{"compound": "Σ3 (110)/(114)[1-10] asymmetric tilt GB in B1-MgO", "method": "PBEsol", "remark": "not checked against measurements", "grain-boundary energy, γ_GB [J/m^2]": 1.953}
{"compound": "Σ77 (645)[11-2] symmetric tilt grain boundary in CsCl-type IrAl", "method": "RPBE", "remark": "not checked against measurements", "grain-boundary energy, γ_GB [J/m^2]": 1.466}
{"compound": "asymmetric 74° grain boundary (-2 -8 5)/(6 -2 9) in L10 TiAl", "method": "PBEsol", "remark": "not checked against measurements; a lower structure may exist; sensitive to the k-points", "grain-boundary energy γ_GB [J/m^2]": 0.8}
{"compound": "Σ31 (651)[-111] symmetric tilt grain boundary in bcc W", "method": "r2SCAN", "remark": "this method missed its lab check", "grain-boundary energy γ_GB [J/m^2]": 2.353, "excess volume per unit area [Å]": 0.26}